{"formula": "B-Nb2O5", "sg": "C2/c", "case": "Ce on Nb's site", "xc": "DD-RSH-CAM", "distance from the Ce atom to its nearest neighbour, O (charge +3) [Å]": 2.12, "displacement of the Ce atom from the lattice site (charge +3) [Å]": 0.08, "distance from the Ce atom to its nearest neighbour, O (charge -1) [Å]": 2.02, "displacement of the Ce atom from the lattice site (charge -1) [Å]": 0.11, "distance from the Ce atom to its nearest neighbour, O (charge -2) [Å]": 2.18, "displacement of the Ce atom from the lattice site (charge -2) [Å]": 0.19}
{"formula": "amorphous 4:2:3 indium-gallium-zinc oxide", "case": "O atom (bonded to 3 In and 1 Zn; 3.39 Å from the defect) at an O vacancy with one H 3.5 Å away (charge -1; as H on metal; the missing O was bonded to 3 In and 1 Zn; the metals nearest to the vacant site are In at 1.9 Å, In at 2.2 Å, In at 2.2 Å, In at 2.4 Å and Zn at 2.9 Å)", "xc": "DFT-r2SCAN", "remark": "not checked against measurements; a learned potential made the glass; it may ionize in a larger cell; metals trap two of the electrons, and in HSE06 such forms are almost never as stable as charge +1; without the cell's charged background, about 0.2 eV higher per unit of positive charge; with the core hole its sign may differ", "initial-state O 1s binding-energy shift (relative to its element's mean in the defect-free film) [eV]": 0.23, "initial-state O 1s binding-energy shift (relative to the same atom without the defect) [eV]": 0.15}